Formula  Symmetry  Case  Method  E_surf [J m⁻²]
Mg₂AgIn₈  P4/mmm, No. 123  (001)-oriented surface  DFT-r2SCAN  0.5